Computed values

monoclinic RbBaInP2 (C2/m) / r2SCAN+rVV10 / magnetic moment 0.00 μB/atom
V14N15 (P-6m2) / r²SCAN / magnetic moment 0.00 μB/atom
Mn2Co12Ir12B (P3) / r²SCAN (remark: the magnetic order is undecided) / magnetic moment 1.03 μB/atom
monoclinic Mg23SnMo8N32 (Cm) / r2SCANh / magnetic moment 0.00 μB/atom
monoclinic KTi8Nb4TlPb2Sn3 (C2/m) / r2SCAN+rVV10 / magnetic moment 0.00 μB/atom
rhombohedral MoSe2 (R3m) / HSE06+D3 / magnetic moment 0.00 μB/atom
cubic ordered ZnSe0.375S0.625 (I-43m) / r2SCAN+rVV10 / magnetic moment 0.00 μB/atom
orthorhombic Hf8InSi8Sb4Te4 (Cmmm) / r2SCAN+rVV10 / magnetic moment 0.00 μB/atom
monoclinic Bi5Ru2O12 (C2/m) / r²SCAN / magnetic moment 0.00 μB/atom
hexagonal Ta4C3N (P6_3/mmc) / r²SCAN / magnetic moment 0.00 μB/atom
cubic BaYPt4 (F-43m) / r²SCAN / magnetic moment 0.00 μB/atom
tetragonal Ag8Cu8AuAl15S32 (P-4) / r2SCANh / magnetic moment 0.03 μB/atom
orthorhombic Nb6ZnC3Sb2 (Cmcm) / r²SCAN / magnetic moment 0.00 μB/atom
orthorhombic Ba4Pd2HfO8 (Immm) / HSE / magnetic moment 0.00 μB/atom
orthorhombic In2SiSe4 (I222) / r2SCAN+rVV10 / magnetic moment 0.00 μB/atom
T-YTaO4 / r²SCAN / magnetic moment 0.00 μB/atom
monoclinic Pd3Au7 (C2/m) / r²SCAN / magnetic moment 0.00 μB/atom
ScHf4TaO12 (P21) / HSE / magnetic moment 0.00 μB/atom
rhombohedral Mg6CdO7 (R-3m) / r²SCAN / magnetic moment 0.00 μB/atom
cubic Yb6Cu23 (Fm-3m) / r²SCAN / magnetic moment 0.00 μB/atom
tetragonal Mn2RuIr3 (P4/mmm) / r²SCAN / magnetic moment 0.00 μB/atom
tetragonal NaAuIn3Pb (P4/nmm) / r²SCAN / magnetic moment 0.00 μB/atom
monoclinic AgMo6Te6 (C2/m) / r2SCAN+D4 / magnetic moment 0.00 μB/atom
tetragonal Ru2GaAlGe (I4mm) / r²SCAN / magnetic moment 0.00 μB/atom